Simulation summary

Within Eliashberg theory (on r2SCAN's linear response, with PBEsol's spin-orbit correction), HfTi2N3 (Immm) is found to have a clean-limit coherence length of 46 nm, a λ × mean-squared phonon energy from r2SCAN (SOC correction included, if any) of 1054 meV² and a logarithmic moment ω_log of the Eliashberg spectral function at the r2SCAN level, after any spin-orbit correction of 26.6 meV.

Within Eliashberg theory (on r2SCAN's linear response, with PBEsol's spin-orbit correction), Mo₅Ta₆Ti (P4/mmm, #123) (spin-orbit: if heavy) is found to have a clean-limit coherence length of 70.1 nm, a relative spread of the superconducting gap over the Fermi surface (r2SCAN, with any SOC correction) of 40 % and a λ × mean-squared phonon energy from r2SCAN (SOC correction included, if any) of 245 meV².